Computed values

We ran DFT-HSE06 on substitutional Sn on an Ga site near the amorphous HfO2/amorphous InGa3Zn2O8 interface (0.4 Å into the amorphous InGa3Zn2O8 from interface 2, at a site bonded to 4 O) (remark: one site in one model; this method missed its lab check) and found that its A_iso(119Sn) of the atom with the highest spin population, q = 0 is -17926.2 MHz.